Calculated properties

At the PBEsol level, a (001) film of Co3Pd2 (about 8 Å thick ({210} on the underlying cubic axes)) shows a net magnetization of 1.24 μB/atom.
According to r²SCAN+D4, a neutral Se-on-Te antisite (site 2 of 8) in a sheet of Bi5SbSeTe8 (30-atom cell) (remark: doubtful: the reference from which the result counts may be unsound) has an IP of 5.51 eV.
According to PBEsol, Ga substituting for Ge (site 3 of 6) in Ge6SiC (P3m1) (1 in 24) has a density of states within about 0.4 eV of the Fermi energy of 0.131 states/eV per atom.
According to r²SCAN+rVV10, SnPtS4 (P2/m, monoclinic) has a calculated smallest valence-to-conduction band gap at the same k-point of 1.296 eV.
At the PBE level, Zr6CN5 (C2/m) shows an enthalpy of formation of -1.63 eV per atom.
According to PBEsol, the zinc blende ZnO(110) surface (8.1 Å thick film) has a surface energy per unit area of 1.05 J/m2.
According to PBEsol, MgCd2PAs (P3m1, trigonal) has a volume of 21.0 Å³/atom.
According to optB86b-vdW, CaCu5-type lanthanum pentanickel (P6/mmm, hexagonal) has a density of states within about 0.4 eV of the Fermi energy of 1.095 states/eV per atom, a spin polarization near the Fermi level of -27.57 % and a maximum atom-resolved spin moment of 0.310 μB.
According to HSE06, a neutral vacancy on the calcium sublattice in cesium calcium tribromide (P63/mmc, hexagonal) (30 atoms per supercell) has a net μ_spin per cell of 2 μB.
According to rev-vdW-DF2, GeSb2Se2Te2 (R3m, rhombohedral) has a second-order elastic constant C33 of 49.10 GPa, a second-order elastic constant C44 of 31.26 GPa and a ν (Hill average) of 0.243.
According to PBE0@PBE, the CsCNS(100) surface (Pnma, orthorhombic) (7.9 Å thick film) has a calculated smallest valence-to-conduction band gap at the same k-point of 5.820 eV.
According to PBE, Al3InGa4As8 (R3m, rhombohedral) has an electron band mass of 0.05 mₑ.